adsorbed ruthenium cluster of 6 atoms on single-layer MoTe₂, minimum-energy surface-parallel geometry; r²SCAN+rVV10 (remark: the flat form isn't level); shortest Ru-Ru distance in the cluster 2.24 Å; d_min to surface Te 2.48 Å; net Bader charge of the cluster -0.37 e; sum of the Hirshfeld spin moments of the cluster atoms 4.2 Bohr magnetons; cluster–substrate binding energy excluding the relaxation of the detached cluster (positive = bound) 7.23 eV